We ran r2SCAN on Nᵢ⁰ in δ-HfN (32-atom cell, N-rich) (remark: doubtful: it includes the strain energy of another functional's geometry) and found that its formation energy E_f is 1.9 eV.
We ran LDA on Ge_Mo⁰ in MoGeSi in #107 (27-atom cell, from the pure elements) (remark: doubtful: it includes the strain energy of another functional's geometry) and found that its formation energy E_f is 4.3 eV.